## monoclinic HfTa2NbC4 (No. 12), neutral v_C center (next to 1 Hf, 2 Nb and 3 Ta), 32-site supercell
r²SCAN results
D(E) averaged from about 0.4 eV below to about 0.4 eV above EF: 0.300 states/eV per atom

## Hf4CN2 (Cmme), neutral C-on-N antisite (site 2 of 2), 28-atom cell, from the pure elements
r²SCAN results
remark: doubtful: it includes the strain energy of another functional's geometry
defect formation enthalpy ΔHf: 1.8 eV

## tetragonal ordered Zr0.5Ti0.5H (No. 115), neutral v_H center (next to 4 Ti), 32-atom supercell, referenced to the pure elements
LDA results
remark: doubtful: it includes the strain energy of another functional's geometry
defect formation enthalpy ΔHf: 1.4 eV

## monoclinic MgPb4SnS6(110) surface (No. 10), 7.2 Å thick film
HSE06 results
calculated smallest direct gap: 2.137 eV

## zinc-blende CuCl (F-43m), (110) surface, 7.5 Å film
LDA results
E_vac − E_CBM: 4.1 eV

## Pt2Si (P-62m), (10-10) surface, 5.6 Å film
r2SCAN+rVV10 results
remark: doubtful: it includes the strain energy of another functional's geometry
surface energy: 2.0 J/m2

## rhombohedral Ti4C3N (No. 166), neutral N_C center (site 2 of 2), 32-site supercell
PBEsol results
D(E) averaged from about 0.4 eV below to about 0.4 eV above EF: 0.255 states/eV per atom

## B1 zirconium mononitride, neutral H_i center, 32-site supercell
rev-vdW-DF2 results
D(E) averaged from about 0.4 eV below to about 0.4 eV above EF: 0.296 states/eV per atom